DFT results

crystal	space group	system	method	remark	surface energy [J/m²]
Al2GaN3(10-10)	P31m, no. 157	9.4-Å-thick slab	SevenNet-l3i5 (machine-learned potential)	-	1.95
Ru3Ir2NiAl2	P4/mmm	(110) surface, 5.8 Å film	optB88-vdW	doubtful: it includes the strain energy of another functional's geometry	2.75
Se3Sn3Te(100)	P2_1/m, no. 11	8.8-Å-thick slab	optB86b-vdW	doubtful: it includes the strain energy of another functional's geometry	0.26
Cr5W(100)	C2/m, no. 12	8.6-Å-thick slab	r2SCAN+rVV10	-	4.06